Simulation summary

ZnRh₅, film, in (101) orientation,, about 10 Å thick ({331} on the underlying cubic axes), with Co for the outermost Rh | DFT-PBEsol | work function 4.50 eV
Al₂Ti₂Hf, film, in (100) orientation,, about 7 Å thick (on the ordered crystal's own axes) | DFT (LDA) | work function 4.10 eV
monoclinic AlPd₈Fe₂ (space group C2/m), (100) surface plane, 6.6 Å film | DFT (r2SCAN) | work function 4.40 eV
CaMgAl (space group P-62m), (10-10) surface, 13.5 Å film | DFT (r2SCAN) | work function 3.09 eV
hexagonal VCaB₄ (space group P6/mmm), (112̄0) surface plane, 9.1 Å film | hybrid DFT (HSE06) | work function 3.32 eV
orthorhombic YGe (space group Pnma), (100) surface plane, 11.8 Å film | HSEsol | work function 2.35 eV
tetragonal Co₄LaB₄ (space group P4₂/n), (001) surface plane, 7.5 Å film | DFT-PBEsol | work function 3.94 eV
tetragonal Al₃ZnPt₄ (space group I4/mmm), (100) surface plane, 4.0 Å film | r2SCAN+SOC | work function 4.83 eV
Heusler CuNi₂Sb, (110) surface plane, 6.3 Å film | HSE12s+SOC | work function 4.62 eV
tetragonal BiPd₄Pt₄ (space group I4/mmm), (110) surface plane, 12.0 Å film | DFT (r2SCAN) | work function 5.39 eV
orthorhombic Au₄Pd₃Y (space group Immm), (100) surface plane, 4.0 Å film | DFT (r2SCAN) | work function 4.46 eV
orthorhombic CuLa₃ (space group Pnma), (100) surface plane, 10.5 Å film | r2SCAN+SOC | work function 2.94 eV